{"formula": "CaFe2ScN3", "sg": "P42/mmc", "xc": "r2SCAN meta-GGA", "net magnetic moment μ [μB/atom]": 0.00}
{"formula": "VCr2C (112) surface", "sg": "Cmcm", "case": "NM calculation", "xc": "r2SCAN meta-GGA", "γ_surf [J/m^2]": 3.32}
{"formula": "magnesium tetraborate", "sg": "P6122", "xc": "r2SCAN+rVV10", "calculated Eg [eV]": 7.92}
{"formula": "NiGaAl (211) surface", "sg": "F-43m", "case": "NM calculation", "xc": "r2SCAN meta-GGA", "γ_surf [J/m^2]": 1.45}